Si: silicon with 2 Pt and 2 H added, structure fcfb01 by r2SCAN => E_rel (start = 0) -1.56 eV
HfO2: monoclinic HfO2 with 1 C and 2 F added, structure 81c18b by PBEsol => E_rel (start = 0) -2.54 eV